compound	space group	theory	V/N [A^3/atom]
InNb$_{3}$C	Cmcm	PET-OMat-S (machine-learned potential)	16.5